First-principles data

| compound | system | functional | result |
|---|---|---|---|
| aqueous [ZrF3(H2O)5]⁺ | distorted square antiprismatic, singlet | B3LYP-D4/C-PCM with no outer waters | min. bond length (Zr-F) 1.981 Å; longest Zr–F bond distance 1.996 Å; shortest bond distance between zirconium and an aqua ligand 2.309 Å; maximum Zr–O distance to coordinated water 2.426 Å |
| aqueous [ZrF7]³⁻ | capped octahedral, singlet | B3LYP-D4/C-PCM with no outer waters | min. bond length (Zr-F) 2.084 Å; longest Zr–F bond distance 2.108 Å |